Q: What does DFT (r2SCAN) give for the (110) surface of Y5ScCu4 (P4/mmm) (7.3 Å film)?
A: The N(E) within ~0.2 eV of EF is 1.100 states/eV per atom.

Q: What does r²SCAN-L give for hexagonal intermetallic ThIrAl (#189)?
A: The N(E) within ~0.2 eV of EF is 0.582 states/eV per atom.

Task: estimate the DFT (r2SCAN) result for the (100) tetragonal MnRaSbF surface (#129) (4.5 Å film) (remark: not the ground state).
Answer: N(E) within ~0.2 eV of EF 0.176 states/eV per atom, spin polarisation of the electronic states near the Fermi level 16.19 % and maximum atom-resolved spin moment 3.721 μ_B

Q: What does DFT (LDA) give for PtCuAl (F-43m)?
A: The N(E) within ~0.2 eV of EF is 0.355 states/eV per atom and the mean Fermi velocity ⟨vF⟩ is 8.664 10⁵ m/s.

Q: What does DFT (PBEsol) give for the (010) surface of CuP4 (P21/c) (4.8 Å film)?
A: The N(E) within ~0.2 eV of EF is 0.438 states/eV per atom.

Task: estimate the N12 result for the (11-20) rhombohedral intermetallic PtCu3 surface (#166) (6.6 Å film) (remark: doubtful: the k-mesh, or the interpolation on it, may be too coarse).
Answer: N(E) within ~0.2 eV of EF 0.477 states/eV per atom

Task: estimate the DFT (r2SCAN) result for tetragonal intermetallic Zr2AgAl (#139).
Answer: N(E) within ~0.2 eV of EF 0.821 states/eV per atom and mean Fermi velocity ⟨vF⟩ 4.002 10⁵ m/s

Task: estimate the r²SCAN+rVV10 result for rhombohedral GeTiSe3 (#148).
Answer: N(E) within ~0.2 eV of EF 0.518 states/eV per atom, spin polarisation of the electronic states near the Fermi level 65.43 % and maximum atom-resolved spin moment 0.274 μ_B